Within LDA, zinc-blende Al0.75Sc0.25N co-doped with 8.33% Hf on the cation sublattice and 8.33% C on the anion sublattice (σ = 0, single SQS configuration, Al32Sc12Hf4C4N44) (remark: not checked against measurements) is found to have a lattice parameter a of 4.516 Å. Within scalar-relativistic Hartree-Fock, an isolated neutral Ne–Sr atom pair (pair energy minus the sum of the isolated-atom energies, lowest state found) (remark: not checked against measurements) is found to have a two-body interaction energy at 0.2 Å separation of 7328.3 eV, a two-body interaction energy at 0.25 Å separation of 4618.1 eV, a two-body interaction energy at 0.3 Å separation of 3029.5 eV, a two-body interaction energy at 0.35 Å separation of 2064.7 eV, a two-body interaction energy at 0.4 Å separation of 1461.3 eV and a two-body interaction energy at 0.45 Å separation of 1070.9 eV.